Computed values

[CHGNet 0.3.0 (machine-learned potential)] trigonal LiAgVF6 (P312, No. 149): min. optical phonon freq. at Γ (imag. as negative) = -263.1 cm⁻¹
[MACE-MPA-0 (machine-learned potential)] trigonal GaAl2P3 (P3m1, No. 156), +0.8% uniaxial strain along [0001]: min. optical phonon freq. at Γ (imag. as negative) = 83.53 cm⁻¹
[PET-OMAD-S (machine-learned potential)] Mg4Au3Pb (R-3m): min. optical phonon freq. at Γ (imag. as negative) = 33.22 cm⁻¹
[r²SCAN+D3(BJ)] C12H12N2Te2 (P-1), at 4 GPa: min. optical phonon freq. at Γ (imag. as negative) = 56.27 cm⁻¹
[PBEsol] trigonal Cd3Zn5S4Se4 (P3m1, No. 156): min. optical phonon freq. at Γ (imag. as negative) = 20.34 cm⁻¹
[MACE-MPA-0 (machine-learned potential)] hexagonal CuCoS2 (P63/mmc, No. 194): min. optical phonon freq. at Γ (imag. as negative) = 41.76 cm⁻¹
[MACE-MPA-0 (machine-learned potential)] tetragonal Nb2Ir3Zn (P4/mmm, No. 123): min. optical phonon freq. at Γ (imag. as negative) = 60.34 cm⁻¹
[PET-MAD-S 1.6 (machine-learned potential)] Ga2Al4P3Sb3 (Pmm2): min. optical phonon freq. at Γ (imag. as negative) = 47.94 cm⁻¹
[SevenNet-0 (machine-learned potential)] RbUF6 (R-3): min. optical phonon freq. at Γ (imag. as negative) = 53.43 cm⁻¹
[r2SCAN] cubic Ba2CdSeO6 (Fm-3m, No. 225): min. optical phonon freq. at Γ (imag. as negative) = 72.78 cm⁻¹
[MACE-MPA-0 (machine-learned potential)] trigonal Ti3Nb3CN5 (P3m1, No. 156): min. optical phonon freq. at Γ (imag. as negative) = 59.51 cm⁻¹
[PBEsol] CrZrNbN3 (I4mm): min. optical phonon freq. at Γ (imag. as negative) = 117.5 cm⁻¹
[PET-MAD-S 1.6 (machine-learned potential)] tetragonal Cs2SH2Br4 (I4/mmm, No. 139): min. optical phonon freq. at Γ (imag. as negative) = 20.87 cm⁻¹
[EAM (force field)] rhombohedral Co3PtCu (R3m, No. 160): min. optical phonon freq. at Γ (imag. as negative) = 55.93 cm⁻¹
[LC-ωPBE] tetragonal Li2SrCrO4 (I-42m, No. 121): min. optical phonon freq. at Γ (imag. as negative) = 176.1 cm⁻¹
[CHGNet 0.3.0 (machine-learned potential)] HfZrS2Te2, sheet, +0.5% uniaxial strain in its plane, at right angles to a shortest lattice vector: min. optical phonon freq. at Γ (imag. as negative) = -33.60 cm⁻¹
[PBEsol] trigonal In3Ga3Sb2As4 (P3m1, No. 156): min. optical phonon freq. at Γ (imag. as negative) = 24.01 cm⁻¹
[PET-OMAD-S (machine-learned potential)] tetragonal ScRhPtSn (I-4m2, No. 119): min. optical phonon freq. at Γ (imag. as negative) = 99.23 cm⁻¹
[r²SCAN+D3(BJ)] Mo2SSe3 (P3m1): min. optical phonon freq. at Γ (imag. as negative) = 27.52 cm⁻¹
[PBEsol] β-SbO2 (C2/c): min. optical phonon freq. at Γ (imag. as negative) = 84.94 cm⁻¹, average high-frequency dielectric constant = 5.429, orientationally averaged refractive index in the long-wavelength limit = 2.330 [experiment: SbO2 (phase not stated): refractive index = 2 (at 589 nm, 298 K)]
[PBEsol] cubic YGa3 (Pm-3m, No. 221), -3% biaxial strain in the (001) plane: min. optical phonon freq. at Γ (imag. as negative) = 83.31 cm⁻¹
[MACE-MPA-0 (machine-learned potential)] Ca4SbSe2Cl (I4/mmm): min. optical phonon freq. at Γ (imag. as negative) = 69.86 cm⁻¹
[SevenNet-0+D3(BJ) (machine-learned potential)] monoclinic Cs2PbF2Br4 (C2/m, No. 12) (remark: doubtful: it relaxed to a cell whose proportions differ from the given one's by over 8%): min. optical phonon freq. at Γ (imag. as negative) = -28.29 cm⁻¹
[HSE06] LuZrSi2 (Amm2): min. optical phonon freq. at Γ (imag. as negative) = 139.4 cm⁻¹
[MACE-MPA-0 (machine-learned potential)] cubic NaPbMnH6 (F-43m, No. 216): min. optical phonon freq. at Γ (imag. as negative) = -100.3 cm⁻¹
[SevenNet-l3i5+D3(BJ) (machine-learned potential)] monoclinic Zn3Bi2S2Cl8 (C2/m, No. 12): min. optical phonon freq. at Γ (imag. as negative) = -50.46 cm⁻¹
[WC] rhombohedral Li2HCl (R-3m, No. 166), +3% biaxial strain in the (0001) plane, other dimensions held: min. optical phonon freq. at Γ (imag. as negative) = 201.5 cm⁻¹
[PET-MAD-S 1.6 (machine-learned potential)] PbZnSSe (R-3m): min. optical phonon freq. at Γ (imag. as negative) = -70.10 cm⁻¹
[PBEsol] cubic Co3As (Pm-3n, No. 223): min. optical phonon freq. at Γ (imag. as negative) = -69.31 cm⁻¹
[rVV10] orthorhombic CBr2Se4 (Pna21, No. 33), at 1.5 GPa: min. optical phonon freq. at Γ (imag. as negative) = 19.26 cm⁻¹
[PET-MAD-S 1.6 (machine-learned potential)] rhombohedral CaSiBr6 (R-3, No. 148): min. optical phonon freq. at Γ (imag. as negative) = 66.73 cm⁻¹
[HSE06+D3] triclinic C6H2B2Cl2O4 (P-1, No. 2), at 4 GPa: min. optical phonon freq. at Γ (imag. as negative) = 89.85 cm⁻¹